Computed values

According to HSE, GeOs₂Ti (space group Fm-3m) has a volume of 13.9 Å³ per atom. According to HSE, RbSe₆TaW₂ (space group P6₃/mcm) has a computed least direct gap of 1.53 eV. According to r²SCAN, BMn₁₂P₂₃ (space group P1) has a bulk modulus of 120 GPa. At the r²SCAN level, LuScCu4 (space group F-43m) shows a bulk modulus of 111 GPa. At the r²SCAN+rVV10 level, CsTi18Ru2Bi8O (space group P-3m1) (remark: the magnetic order is undecided) shows a magnetic moment of 0.00 μB per atom. At the the study of adsorption in BEEF-vdW (on RPBE's structures) level, the (4-3-11) surface of Au12As (space group R-3) (slab: large) shows a spread of the adsorption energy of HCOO over BEEF-vdW's ensemble of 0.30 eV. At the r²SCAN level, Ga₁₂Mn₅ (013) (space group Amm2) shows a surface energy of 0.98 J/m². According to r²SCAN+rVV10, Cd₄HgSe₅ (space group P3m1) has a density of 6.08 g/cm³, an energy above competing phases of 7 meV/atom and a cohesive energy of 2.58 eV/atom. At the r²SCAN level, C₄Hf₃U (space group I-43m) (remark: the magnetic order is undecided) shows a largest atomic moment of 0.20 μB, a magnetisation of 0.00 T, a size of the spin polarisation at Fermi level of 0.00 % and a lead of parallel spins over the best other order of -1 meV per magnetic atom. At the r²SCAN+U level, Ca₁₀Cr₉NiO₄₀ (space group I-4m2) shows a bulk modulus of 79 GPa. At the HSE level, O₈Ti₃Zn₂ (space group P3m1) shows a volume of 12.7 Å³ per atom. At the r²SCAN+rVV10 level, GaIn₃N₄ (100) (space group Pmn2₁) shows a surface energy of 1.79 J/m².